Crystal; Symmetry; System; Functional; on-site IFC of F (softest axis) [eV/Å²]; on-site force constant of F along the intermediate principal axis [eV/Å²]; Largest eigenvalue of the on-site force-constant matrix of F [eV/Å²]
alpha-aluminum oxide; R-3c; point defect F_O, q = -1, F displaced from the lattice site on relaxation, similar to a vacancy–interstitial complex; HSE; 8.0; 10.8; 21.0
gallium(III) nitride; -; point defect F_N, defect charge of +2; HSE; 3.6; 3.8; 3.8